Simulation summary

At the RPA@r²SCAN level, Mo2ZrCN2 in P3m1, no. 156 shows a formation energy of -0.54 eV per atom. At the AM05 level, TiRhPt in Imm2, no. 44 shows a formation energy of -0.68 eV per atom. At the r2SCAN level, Zn4TeSe3 in Cm, no. 8 shows a formation energy of -0.63 eV per atom. At the MACE-MPA-0 (machine-learned potential) level, Ge4S3Se in P4/mmm, no. 123 shows a formation energy of -0.20 eV per atom. According to r2SCAN, Ga9NAs8 in P31m, no. 157 has a formation energy of -0.39 eV per atom. According to LDA, HfCdGa2 in P4/mmm has a formation energy of -0.35 eV per atom. At the HSE06 level, Sc2HfN in Immm, no. 71 (remark: doubtful: it includes the strain energy of another functional's geometry) shows a formation energy of -0.97 eV per atom. At the GAM level, LaAu4ZnIn in I-4m2, no. 119 shows a formation energy of -0.35 eV per atom. At the WC level, SrCu3S2O2 in Amm2, no. 38 (remark: doubtful: it relaxed to a cell whose proportions differ from the given one's by over 8%) shows a formation energy of -0.74 eV per atom. At the PET-OMat-S (machine-learned potential) level, MgAg2SiSe4 in I-42m, no. 121 shows a formation energy of -0.51 eV per atom. According to LDA, CaAlNbIr2 in I-4m2 (remark: doubtful: it includes the strain energy of another functional's geometry) has a formation energy of -0.58 eV per atom. According to HSE06, BiTaO4 in P-1, no. 2 has a formation energy of -2.25 eV per atom. According to PBEsol, CaZnAl in P-62m has a formation energy of -0.28 eV per atom. At the r2SCAN level, GaSbAs2 in R-3m, no. 166 shows a formation energy of 0.01 eV per atom. At the r²SCAN+D4 level, Rb2AsCl5 in I4mm, no. 107 shows a formation energy of -1.60 eV per atom. At the HSE06 level, VCuAu2 in I-4m2, no. 119 (remark: not the ground state; doubtful: the cell isn't fully relaxed) shows a formation energy of -0.09 eV per atom.